{"formula": "Si0.5Ge0.5(100)-(2×1), with one H on each dimer atom", "case": "etch step (*Ge)(*GeH)(*Si)Si(OH) + H2O(g) + H2O(g) → (*GeH)(*Si)Si(OH)2 + *GeH + H2O(g) (H2O breaking the Si-Ge back bond, with a second H2O as the proton's relay), at the Si that starts bonded to O at 1.66, Si at 2.36, Ge at 2.40 and Ge at 2.47 Å, whose 2.40 Å bond breaks, 1.22 nm² cell", "xc": "r2SCAN+rVV10", "remark": "one random arrangement of the alloy", "product Si-O bond length (new bond) [Å]": 1.65, "product Ge-H bond length (new bond) [Å]": 1.54}
{"formula": "amorphous SiO₂ with an areal OH density of 4.1 groups/nm²", "case": "reaction O-H* + O-SiPh(OMe)2* → (O)2SiPh(OMe)* + MeOH (later ligand exchange; following O-H* + SiPh(OMe)3 → O-SiPh(OMe)2* + MeOH; the grafted Si is bonded to one O of the surface), surface cell area 1.45 nm²", "xc": "r2SCAN+rVV10", "remark": "may be largely strain; one patch of a glass that a learned potential made", "bond distance of the new Si-O bond in the product state [Å]": 1.66}
{"formula": "hydroxylated (0001) surface of α-Al₂O₃ with a bridging OH density of 15.3 nm⁻²", "case": "reaction O-H* + SiH2I2 → O-SiH2I* + HI (first ligand exchange), surface cell area 1.37 nm²", "xc": "r2SCAN+rVV10", "bond distance of the new Si-O bond in the product state [Å]": 1.60}
{"formula": "Si(110) surface with each topmost Si atom bonded to one H atom", "case": "etch step (*Si)(*SiH)2SiF + H2O(g) → (*SiH)2SiF(OH) + *SiH (H2O breaking the Si-Si back bond), 1.25 nm² supercell", "xc": "r2SCAN+rVV10", "product Si-O bond length (new bond) [Å]": 1.64, "product Si-H bond length (new bond) [Å]": 1.49}